Calculated properties

Within LDA on r²SCAN+rVV10 geometries, a free-standing (111) film of 10 cation layers cut from polar orthorhombic (Pca21) ZrO2 (polar axis c, with 4 H2O taken up on each face and 1 × (H⁺ taken off on the positive face and H⁺ added on the negative face) per 46 Å² cell) (remark: not checked against measurements) is found to have a surface energy per unit area (mean of both faces, relative to the crystal and free H2O at 0 K) of -0.73 J m-2, a ΔE vs. bulk m-phase (P21/c) and free H2O at 0 K of -64.6 meV per cation, an E(parent bulk) − E(monoclinic P21/c bulk) of 40.1 meV per cation and a total adsorption energy E_ads of H2O per cell, referenced to the clean film (negative = exothermic) of -13.857 eV. a vacuum-separated Hf0.5Zr0.5O2 (-101) slab containing 8 cation layers and constructed from the monoclinic structure (space group P21/c) (Hf/Zr in alternate layers, double-sided adsorption, 4 H2O per side, cell area 35 Å²) was studied in LDA on r²SCAN+rVV10 geometries (remark: the same calculation in r2SCAN+rVV10 missed its lab check), where its surface energy per unit area (mean of both faces, relative to the crystal and free H2O at 0 K) equals -1.17 J m-2 and its integral adsorption energy per H2O, starting from the uncovered film (negative for exothermic uptake) equals -1.500 eV. Within r²SCAN on r²SCAN+rVV10 geometries, an unsupported (110) thin film of polar orthorhombic HfO2 (space group Pmn21) with a thickness of 5 metal-atom layers (hkl in the 3.4 × 5.1 × 3.8 Å cell setting, 4 H2O/47 Å² adsorbed on each face) (remark: the same calculation in r2SCAN+rVV10 missed its lab check) is found to have a surface energy per unit area (mean of both faces, relative to the crystal and free H2O at 0 K) of -0.39 J m-2 and an integral adsorption energy per H2O, starting from the uncovered film (negative for exothermic uptake) of -1.310 eV.